Computed values

Formula, Functional, Transition-state energy relative to the adsorbed reactant [eV]
*HCO → *CO + *H on the Al/Sc-terminated Al3Sc(111) facet, RPBE//rev-vdW-DF2, 0.64